DFT results

According to r2SCAN+rVV10, the (100) surface of CdSnWO6 in P42nm (7.3 Å film) has an E_surf of 1.2 J/m². According to PBEsol, Fe2Rh3Au3Al4 in #139 has a calculated density of 10.99 g/cm^3, a nearest-neighbor distance averaged over all atoms of 2.627 Å, a lattice constant a of 3.956 Å, a unit-cell parameter c of 21.62 Å, an average distance between Rh and its 8 nearest neighbours of 2.676 Å and an average distance between Au and its 8 nearest neighbours of 2.675 Å. According to PBEsol, a neutral Ta vacancy (next to 6 Mo, 2 Nb and 6 Ta) in Ta4NbMo3 in Pmmm (32-atom cell) has an electronic density of states near the Fermi level (within about 0.4 eV) of 0.935 states/eV per atom. According to GW (G0W0@r2SCAN), Ca2PtO4 in #65 has a calculated maximum gap around the Fermi energy of 3.341 eV and a calculated E_gap (HOMO-LUMO) of 3.341 eV. According to HSE12s, the (110) surface of Y4HfN5 in I4/m (5.3 Å film) (remark: doubtful: it includes the strain energy of another functional's geometry) has an E_surf of 1.9 J/m². At the LDA level, C substituting for N (site 7 of 8) in ZrTa4Nb3N8 in P3m1 (12.5% C) shows an electronic density of states near the Fermi level (within about 0.4 eV) of 0.289 states/eV per atom. According to PBEsol, V2MnSn5Si in #5 has an average distance between Si and its 10 nearest neighbours of 2.850 Å and an average distance between Sn and its 10 nearest neighbours of 2.916 Å. At the sX-LDA level, the InSb2Se(010) surface in #2 (20.9 Å thick film) shows an ionization energy of 5.2 eV. According to r2SCAN, the monoclinic NiCo2Se4(001) surface (15.8 Å thick film) has an E_vac − E_F of 5.3 eV. According to r2SCAN+SOC, Hf6IrSb2 in P31m has an electronic density of states near the Fermi level (within about 0.4 eV) of 0.570 states/eV per atom. According to PBEsol, Fr2KAlCl6 in #225 has a formation energy from the elements of -1.9 eV atom⁻¹. According to r2SCAN+rVV10, a neutral O vacancy (next to 2 Sn and 2 Zn) in Sn2ZnO3 in Pmmn (24-atom cell, from the pure elements) has a defect formation enthalpy ΔH_f of 4.0 eV. At the r2SCAN level, Ag2GaBO4 in #82 shows a c44 of 33.55 GPa, a Poisson's ratio (Voigt–Reuss–Hill average) of 0.400, a polycrystalline longitudinal sound velocity of 5.469 km/s, a polycrystalline transverse sound velocity of 2.236 km/s and a Debye temperature Θ_D from the average sound velocity of 335.9 K. At the HSE06 level, the neutral H interstitial (H_i) in CrAsSe in #198 (24-atom simulation cell) (remark: doubtful: the result may have an error that comes from the set-up or the analysis) shows a largest single-site spin moment (m_max) of 3.182 Bohr magnetons. At the r2SCAN level, Mg on the Si site (Mg_Si) in Co3Si in #194 (1-in-6 replacement) shows a spin polarization ratio near the Fermi energy of -62.59 %, a total spin magnetic moment of the cell of 24.62 Bohr magnetons and a largest single-site spin moment (m_max) of 1.515 Bohr magnetons. According to PBEsol, MnRh2Al3 in #123 has a net magnetic moment μ of 0.3 μB per atom. According to HSE06, the SrPd2InSi(100) surface in #129 (6.5 Å thick film) has a calculated bandgap of 0.0 eV. According to BLYP, the (010) surface of Cs2PdAuO4 in Amm2 (13.0 Å film) has an E_vac − E_F of 3.3 eV. At the r2SCAN level, neutral Rh on the Ni site (Rh_Ni) in TaRh2Ni in #123 (32-atom simulation cell) shows an electronic density of states near the Fermi level (within about 0.4 eV) of 0.626 states/eV per atom. At the HSE06 level, the BaMgAsF(100) surface in #129 (10.9 Å thick film) shows a calculated bandgap of 1.9 eV. According to r2SCAN+D3(BJ), As substituting for Se (site 2 of 3) in a sheet of PdSe6I2 (1 in 24) has an ionization energy of 5.8 eV. According to PET-OMat-S (machine-learned potential), Ag substituting for Pt (8-fold site) in YPt3As in I4mm (1 in 15) has a substitution energy of 1.1 eV. At the PET-OMat-S (machine-learned potential) level, Hf3Zr2CN4 in #107 shows a cell volume per atom of 12 Å³/atom. At the HSE06+D3(BJ) level, PtSeS in #156 shows a calculated bandgap of 0.4 eV.